First-principles data

Within DFT (r2SCAN), a Ga atom (with a share of the trapped electrons; neighbours O at 1.79, 1.97 and 1.99 Å; nearest metal Ga at 2.44 Å; 1.23 Å from the defect) at an O vacancy (charge 0; the missing O was bonded to 2 Ga and 1 Zn; nearest metals Ga at 1.2 Å, Ga at 1.5 Å, Zn at 2.7 Å, Ga at 3.5 Å and Zn at 3.6 Å) in amorphous gallium zinc oxide with an atomic Ga:Zn ratio of 2:1 (remark: such values missed their lab check; a learned potential made the glass; includes a lasting rearrangement of the glass) is found to have a quadrupole coupling C_Q of ⁷¹Ga of -39.2 MHz and a field-gradient asymmetry η of 0.05.